Within DFT-r2SCAN, MgAu2O4 (space group I41/a) (remark: doubtful: two programs disagree under PBEsol) is found to have an effective mass of electrons of 3.84 m_0.